DFT results

| Compound | Symmetry | Method | Formation energy from the elements [eV/atom] |
|---|---|---|---|
| rhombohedral AgGeAsSe | No. 160 | r2SCAN+rVV10 | -0.06 |
| monoclinic Ca2Si5N8 | No. 9 | DFT-HSE06 | -1.29 |
| rhombohedral Zr2Mo2C3 | No. 166 | DFT-r2SCAN | -0.58 |
| orthorhombic Sr23Hf4OsO32 | No. 65 | DFT-r2SCAN | -3.02 |
| monoclinic BaMn2Si2O7 | No. 15 | r2SCAN+U | -2.87 |
| Ca7Sb3O2 | I4/mmm | r2SCAN+rVV10 | -1.87 |
| rhombohedral PbCo15(CO3)16 | No. 148 | r2SCAN+U | -1.51 |
| tetragonal Nd5AlSe4 | No. 87 | r2SCAN+rVV10 | -1.80 |
| monoclinic NaAg11V12F72 | No. 12 | DFT-r2SCAN | -2.59 |
| chalcopyrite silver aluminium telluride | - | DFT-HSE06 | -0.50 |
| monoclinic Ag2In2TeSe3 | No. 5 | DFT-r2SCAN | -0.49 |
| triclinic Mg8Al8SbO8N7 | No. 1 | DFT-r2SCAN | -2.01 |